amorphous InGaZnO₄ quenched at 3 K/ps, Zn atom (bonded to 5 O at 1.93 to 2.21 Å), no defects, quench #5 | r²SCAN (remark: such values missed their lab check; a learned potential made the glass) | ⁶⁷Zn quadrupole coupling constant (C_Q) -17.9 MHz | electric-field-gradient (EFG) asymmetry η 0.11